Computed values

| Crystal | Symmetry | Case | Functional | Remark | Result |
|---|---|---|---|---|---|
| Ca5MnO6(51-1) surface | No. 12 | Ca5MnO6-terminated, with Ca5MnO6 beneath, from the bulk band edges | DFT-HSE06 | - | electron affinity (EA) -0.32 eV |
| Cu2BeSnSe4 | I-4 | Al on Sn's site | DFT-HSE06 | - | (0/-1) acceptor level above the valence band 0.06 eV; (0/-1) acceptor level below the conduction band 1.14 eV |
| Sr2ZnP2 | No. 36 | small hole polaron | r²SCAN+rVV10 | no self-trapped carrier was found | trapping energy E_trap 0.00 eV |
| FexMn1−xPt (x = 0.25) | No. 123 | chemically disordered alloy | DFT-r2SCAN | One of its two starts of the spins gave no result, and may have been far lower, so its energies are only upper limits | mean abs. μ_spin in Mn spheres 4.06 μB; mean abs. μ_spin in Fe spheres 3.38 μB; mean abs. μ_spin in Pt spheres 0.41 μB |
| delafossite AgAlO2 | R-3m | C on O's site | r²SCAN with HSE06 band edges | - | unpaired electron number in the q = +1 state 3; unpaired electron number in the q = 0 state 2; unpaired electron number in the q = -1 state 1 |
| ThNBr | No. 129 | Th(i) | DD-RSH-CAM | - | (+4/+3) transition level above the valence band 1.41 eV; (+4/+3) transition level below the conduction band 2.75 eV; (+3/+1) transition level above the valence band 2.37 eV; (+3/+1) transition level below the conduction band 1.79 eV; (+1/0) donor level above the valence band 2.82 eV; (+1/0) donor level below the conduction band 1.33 eV |
| BaSi(PO4)2 | C2/m | N on O's site, site 8j at 0.02 0.25 0.33 | r²SCAN with HSE06 band edges | further charges may be stable | (0/-1) acceptor level above the valence band 2.81 eV; (0/-1) acceptor level below the conduction band 4.58 eV |
| CaF2 | Fm-3m | vacancy of Ca next to interstitial F | PBE0 | the host may rearrange around v_Ca(0) | pair binding energy (positive if bound) for (V(Ca)-F(i))^{0} formed from V(Ca)^{0} + F(i)^{0} 1.05 eV |